Simulation summary

crystal, symmetry, case, theory, remark, result
Cd2ZnCl6, P-3m1, -, PBE+D3(BJ), doubtful, hole conductivity effective mass (directional harmonic mean) 1.706 m_0
ScPb2SbO6, "P4/mmm, No. 123", under biaxial strain of +3.6% in the (100) plane, r2SCAN+rVV10, -, hole conductivity effective mass (directional harmonic mean) 0.599 m_0; E(ε) − E(0) 30.37 meV atom⁻¹; mean in-plane normal stress in the tension-positive convention 9.639 GPa
ordered Sb2Se1.5Te1.5, "Pmn21, No. 31", under biaxial strain of +0.5% in the (010) plane, PBE+D3(BJ), -, hole conductivity effective mass (directional harmonic mean) 0.735 m_0; E(ε) − E(0) 0.312 meV atom⁻¹; mean in-plane normal stress in the tension-positive convention 0.368 GPa
Bi4O4Cl3Br, "Amm2, No. 38", -, PBE+D3(BJ), doubtful, hole conductivity effective mass (directional harmonic mean) 1.567 m_0
CaCO3, Pnma, -, DFT (PBEsol), doubtful, hole conductivity effective mass (directional harmonic mean) 2.596 m_0
Ag2TaSbO6, "R-3, No. 148", -, DFT (PBEsol), -, hole conductivity effective mass (directional harmonic mean) 2.028 m_0
cotunnite-type SrH2, Pnma, -, WC, -, hole conductivity effective mass (directional harmonic mean) 2.551 m_0
LaBiAl2O6, "P42/mcm, No. 132", -, DFT (PBE), -, hole conductivity effective mass (directional harmonic mean) 1.178 m_0; energy relative to the I-42m ordering 2.330 meV atom⁻¹
titanium orthosilicate, "P63mc, No. 186", -, MS2, doubtful, hole conductivity effective mass (directional harmonic mean) 1.800 m_0
ScPbPBr2, "P-6m2, No. 187", in the ScPbPI2 lattice, rVV10, -, hole conductivity effective mass (directional harmonic mean) 1.370 m_0
In3AlP3As, "P3m1, No. 156", +1.5% uniaxial strain parallel to [0001], DFT-LDA, doubtful: the gap is so narrow that the bands may be inverted, hole conductivity effective mass (directional harmonic mean) 0.090 m_0
Ga2NbSbO8, "Cm, No. 8", in the Al2NbSbO8 lattice, r2SCAN+D3(BJ), doubtful, hole conductivity effective mass (directional harmonic mean) 5.989 m_0
HfSi4C5, "P3m1, No. 156", -, DFT (PBE), -, hole conductivity effective mass (directional harmonic mean) 0.428 m_0
MgZnGa4O8, "F-43m, No. 216", under biaxial strain of -1.2% in the (110) plane, DFT (PBE), doubtful, hole conductivity effective mass (directional harmonic mean) 2.241 m_0
TaNbO5, "Pm, No. 6", under biaxial strain of +3% in the (001) plane, DFT (PBE), doubtful, hole conductivity effective mass (directional harmonic mean) 2.212 m_0
Ga4AlN5, R3m, +3.38% shear strain between [1-100] and [0001], DFT (PBEsol), -, hole conductivity effective mass (directional harmonic mean) 0.444 m_0; E(ε) − E(0) 3.643 meV atom⁻¹; shear stress 3.071 GPa